First-principles data

## anatase-phase TiO2 with 2 Ti replaced by P and 2 O replaced by N in a cell of 8 formula units, lowest arrangement found, stress-free, space group P21
PBEsol results
remark: not checked against measurements
frequency of the lowest optical mode at Γ in the 24-atom cell without LO-TO splitting: 78 cm^-1
Gamma-point frequency of the top optical branch (24-atom cell, nonanalytic term omitted): 1171 cm^-1

## anatase TiO2 with 2 Al for Ti and 1 Mo for Ti in 8 formula units, lowest arrangement found, stress-free, space group Cm
PBEsol results
remark: not checked against measurements
frequency of the lowest optical mode at Γ in the 24-atom cell without LO-TO splitting: 74 cm^-1
Gamma-point frequency of the top optical branch (24-atom cell, nonanalytic term omitted): 848 cm^-1

## rutile TiO2 with 2 Zr for Ti in 8 formula units, one quasi-random cell, stress-free, space group P1
PBEsol results
remark: not checked against measurements
frequency of the lowest optical mode at Γ in the 24-atom cell without LO-TO splitting: 48 cm^-1
Gamma-point frequency of the top optical branch (24-atom cell, nonanalytic term omitted): 800 cm^-1

## Ruddlesden–Popper (RP) compound Ca2TiO4, (001) film at 0% biaxial strain, space group Pbca
PBEsol results
remark: not checked against measurements
frequency of the lowest optical mode at Γ in the 28-atom cell without LO-TO splitting: 91 cm^-1
Gamma-point frequency of the top optical branch (28-atom cell, nonanalytic term omitted): 790 cm^-1

## 8-formula-unit anatase TiO2 cell containing 2 substitutional Sc_Ti and 2 interstitial Li_i, lowest arrangement found, stress-free, space group P-1
PBEsol results
remark: not checked against measurements; functionals give different space groups
frequency of the lowest optical mode at Γ in the 26-atom cell without LO-TO splitting: 70 cm^-1
Gamma-point frequency of the top optical branch (26-atom cell, nonanalytic term omitted): 783 cm^-1

## anatase-phase TiO2 with 1 Ti replaced by Ca and 2 O replaced by F in a cell of 16 formula units, lowest arrangement found, stress-free, space group P-4m2
PBEsol results
remark: not checked against measurements
frequency of the lowest optical mode at Γ in the 48-atom cell without LO-TO splitting: 70 cm^-1
Gamma-point frequency of the top optical branch (48-atom cell, nonanalytic term omitted): 837 cm^-1

## rutile TiO2 with 2 Al for Ti and 1 O vacancy in 8 formula units, lowest arrangement found, (100) film at +2% biaxial strain, space group P1
PBEsol results
remark: not checked against measurements
frequency of the lowest optical mode at Γ in the 23-atom cell without LO-TO splitting: 74 cm^-1
Gamma-point frequency of the top optical branch (23-atom cell, nonanalytic term omitted): 837 cm^-1

## cell of 16 MgO formula units in the NaCl structure with 4 Be substituting for Mg, one quasi-random cell, (001) film at 0% biaxial strain, space group P1
PBEsol results
remark: not checked against measurements
frequency of the lowest optical mode at Γ in the 32-atom cell without LO-TO splitting: 168 cm^-1
Gamma-point frequency of the top optical branch (32-atom cell, nonanalytic term omitted): 946 cm^-1

## cell of 16 MgO formula units in the NaCl structure with 12 Be substituting for Mg, lowest arrangement found, stress-free, space group I4132
PBEsol results
remark: not checked against measurements; the rock-salt cell is probably only metastable; the structure is a saddle, not a minimum; a negative frequency is imaginary
frequency of the lowest optical mode at Γ in the 32-atom cell without LO-TO splitting: -253 cm^-1
Gamma-point frequency of the top optical branch (32-atom cell, nonanalytic term omitted): 807 cm^-1

## TiO2 in the rutile structure with Ge occupying 1 of the Ti sites in 8 formula units, (101) film clamped to the lattice of IrO2, space group P-1
PBEsol results
remark: not checked against measurements
frequency of the lowest optical mode at Γ in the 24-atom cell without LO-TO splitting: 63 cm^-1
Gamma-point frequency of the top optical branch (24-atom cell, nonanalytic term omitted): 807 cm^-1

## 4-formula-unit SrTiO3 perovskite supercell with 3 Ba substituted for Sr, lowest arrangement found, (001) film at +3% biaxial strain, space group Pmm2
PBEsol results
remark: not checked against measurements; for one orientation of the dopants
frequency of the lowest optical mode at Γ in the 20-atom cell without LO-TO splitting: 66 cm^-1
Gamma-point frequency of the top optical branch (20-atom cell, nonanalytic term omitted): 778 cm^-1

## a (110) superlattice of rutile TiO2 and SiO2, 2 and 2 cation planes in turn, stress-free, space group Pma2
PBEsol results
remark: not checked against measurements
frequency of the lowest optical mode at Γ in the 48-atom cell without LO-TO splitting: 56 cm^-1
Gamma-point frequency of the top optical branch (48-atom cell, nonanalytic term omitted): 899 cm^-1